- Sc2HfB6 in P6/mmm, spin-orbit: if heavy: the Boltzmann equation for a metal (r²SCAN, scaled by Ziman's formula, with PBEsol's spin-orbit correction) phonon-limited resistivity at 77 K by Ziman's formula in r2SCAN, with any correction for spin-orbit coupling 0.34 μΩ cm
- Co₄Ge₃Sb₆Te₃ in R3̄, No. 148, temperature: 300, bands: hse06, carriers: electrons, doping: 19: r²SCAN's bands fitted to HSE06's (with spin-orbit coupling) band gap of the bands used, in HSE06 with spin-orbit coupling 0.90 eV
- Cu₂MnTi₂O₈ in C2, No. 5: r²SCAN+U (remark: the magnetic order is undecided) largest atomic moment 2.55 μB, magnetisation 0.00 T, lead of parallel spins over the best other order -22 meV per magnetic atom
- CaLaAg₂O₄ in P4/mmm, No. 123, (211)-oriented surface: PBEsol (remark: perhaps lowered by a distortion) surface energy 0.47 J/m2
- Hf₃RuOs₂ in P3̄m1, No. 164: r2SCAN phonon-limited resistivity at 300 K 4.4 μΩ cm
- PbHfSe₃ in Pnma, No. 62: r²SCAN+rVV10 bulk modulus 34 GPa
- Li6SrCa6 in Immm: r2SCAN energy of formation 0.02 eV/atom
- HfTaN2 in P4/mmm: r2SCAN spin polarisation of the current, negative for the minority spin 0.00 %, lowest plasma frequency of any direction 9.50 eV, highest plasma frequency of any direction 9.90 eV, resistivity times mean free path 5.4 10⁻¹⁶ Ω m², resistivity times mean free path, along the best axis 5.4 10⁻¹⁶ Ω m², resistivity times mean free path, along the worst axis 5.5 10⁻¹⁶ Ω m²
- silver nitrate in R3c, No. 161, (101̄7)-oriented surface: r²SCAN+rVV10 (remark: may be polar) surface energy 0.46 J/m2
- ordered SnTe₀.₇₅Se₀.₂₅ in Pm, No. 6, temperature: 900, bands: hse06, carriers: electrons, doping: 19: r²SCAN's bands fitted to HSE06's (with spin-orbit coupling) band gap of the bands used, in HSE06 with spin-orbit coupling 0.64 eV
- LiTiOF₃ in Pc, No. 7: r²SCANh electronic permittivity 3.03, lowest optical vibration at Γ 85 cm⁻¹, highest vibration at Γ, with the longitudinal shift 960 cm⁻¹
- CaHf3C2N2 in R-3m: r2SCAN volume 12.8 Å³/atom